Calculated properties

baddeleyite-type hafnium(IV) oxide, nearest-neighbor S$_{O}$–Mg$_{Hf}$ pair, charge -2, on the O site with 3 Hf at 2.04 to 2.14 Å by r2SCAN -> partial charge q from Bader analysis of one Hf atom 3.1 Å away from the defect center, the higher in signed value of 2 types there 2.63 e, Bader charge of one Hf atom 3.2 Å from the defect center 2.65 e, Bader charge of one Hf atom 3.4 Å from the defect center 2.54 e, Bader charge of one O atom 3.4 Å from the defect center -1.35 e, Bader charge of one O atom 3.7 Å from the defect center -1.35 e, Bader charge of one Hf atom 3.9 Å from the defect center 2.63 e